DFT results

ZrSSe [P63mc]
functional: PBEsol
remark: doubtful: it includes the strain energy of another functional's geometry
energy per atom referenced to the P3m1 structure: 4.18 meV/atom

ordered MgS0.5Te0.5 [I-42d]
functional: HSE06
remark: doubtful: it includes the strain energy of another functional's geometry
energy per atom referenced to the P3m1 structure: -33.29 meV/atom

Zn2SSe [P-4m2]
functional: LDA
remark: doubtful: it includes the strain energy of another functional's geometry
energy per atom referenced to the P3m1 structure: -7.04 meV/atom

ordered ZnSe0.5Te0.5 [R3m]
functional: HSE06
remark: doubtful: it includes the strain energy of another functional's geometry
energy per atom referenced to the P3m1 structure: -4.95 meV/atom